Computed values

HfGe2SiO8 [Cmm2]
functional: DFT-HSE06
computed band gap: 4.16 eV